Calculated properties

Formula, Space group, System, Functional, Result
In3GaAs4, Amm2, -, GGA-PBEsol, maximum first-shell As–neighbour separation r_max 2.692 angstrom
Al3Sb2As, Cmcm, +2.4% uniaxial strain along [001], r²SCAN, maximum first-shell As–neighbour separation r_max 2.778 angstrom; strain averaged over the two transverse directions -0.660 %
TeAsI, P21/m, +2.4% biaxial strain in the (100) plane, HSE06+D3, maximum first-shell As–neighbour separation r_max 3.262 angstrom; lattice strain Δd/d0 of the (100) planes -2.743 %
monoclinic Y3La3P2As4, "C2, #5", "ε_[010] = +3%, uniaxial", r²SCAN, maximum first-shell As–neighbour separation r_max 3.092 angstrom; strain averaged over the two transverse directions -0.748 %